{"formula": "LiAlS2", "sg": "P-4m2, No. 115", "xc": "HSEsol", "formation enthalpy [eV atom⁻¹]": -1.41}
{"formula": "Ho3HgN", "sg": "Cmcm", "xc": "DFT-r2SCAN", "average volume per atom [Å³/atom]": 21.6}
{"formula": "Li2ZnO2", "sg": "P222", "xc": "DFT-HSE06", "calculated minimum vertical gap between the valence and conduction bands [eV]": 4.30}
{"formula": "vacancy-ordered double perovskite Rb2SnBr6", "sg": "Fm-3m, No. 225", "xc": "DFT-HSE06", "calculated minimum vertical gap between the valence and conduction bands [eV]": 2.23, "calculated band gap including spin-orbit coupling [eV]": 2.12}
{"formula": "LuHfTaO6", "sg": "P-6, No. 174", "xc": "DFT-r2SCAN", "formation enthalpy [eV atom⁻¹]": -3.46}
{"formula": "NaNbSe2", "sg": "P6_3/mmc, No. 194", "xc": "DFT-r2SCAN", "shear modulus [GPa]": 45, "elastic modulus (E) [GPa]": 110}
{"formula": "NaLaS4", "sg": "P4/nbm, No. 125", "case": "element: Na", "xc": "PBEsol, harmonic", "lowest Γ-point optical phonon frequency (PBEsol, negative if imaginary) [cm^-1]": 19, "highest zone-centre vibrational frequency in PBEsol neglecting LO–TO splitting [cm^-1]": 481, "minimum phonon wavenumber over wave vectors that double the unit cell (DFT-PBEsol, negative when imaginary) [cm^-1]": 30, "largest imaginary phonon frequency from PBEsol (shown as negative, 0 if none) [cm^-1]": 0, "maximum lattice vibrational frequency at the PBEsol level [cm^-1]": 481, "average phonon frequency (PBEsol) [cm^-1]": 186}
{"formula": "SrBiSbO6", "sg": "P312, No. 149", "xc": "DFT-r2SCAN", "formation enthalpy [eV atom⁻¹]": -1.78}
{"formula": "LaAuAl", "sg": "Imm2", "case": "compare: elements", "xc": "DFT-PBE", "equilibrium volume V_0 (GGA-PBE) [Å³/atom]": 23.82, "formation energy ΔE_f at the Perdew–Burke–Ernzerhof level [eV atom⁻¹]": -0.762}
{"formula": "DyPt2Si", "sg": "Pnma, No. 62", "xc": "DFT-r2SCAN", "energy released on O2 uptake [eV per molecule]": 9.65, "O2 uptake by weight in the first reaction step [%]": 1.0}
{"formula": "Cs3PaO4", "sg": "I-4m2", "xc": "DFT-r2SCAN", "calculated E_gap [eV]": 1.95}
{"formula": "Cr2Nb4O13", "sg": "C2/m", "xc": "r²SCAN+U", "mass density [g/cm^3]": 3.94, "energy above the convex hull of competing phases [meV/atom]": 93}
{"formula": "LaZr2Zn6", "sg": "P6/mmm, No. 191", "xc": "DFT-PBE", "mass density [g/cm^3]": 6.81, "energy above the convex hull of competing phases [meV/atom]": 1, "E_coh [eV atom⁻¹]": 2.91, "density of states at the Fermi level [per eV per atom]": 0.77}
{"formula": "Sr3PBr3", "sg": "Pm-3m", "xc": "DD-RSH-CAM with spin-orbit coupling", "calculated excess of the smallest direct bandgap over the fundamental bandgap at the DD-RSH-CAM level [eV]": 0.00}
{"formula": "KTl", "sg": "P-6, No. 174", "xc": "DFT-r2SCAN", "average volume per atom [Å³/atom]": 42.3}
{"formula": "TlPb2LuS4", "sg": "Cmmm", "xc": "r²SCAN+rVV10", "mass density [g/cm^3]": 7.52, "energy above the convex hull of competing phases [meV/atom]": 14, "E_coh [eV atom⁻¹]": 4.35}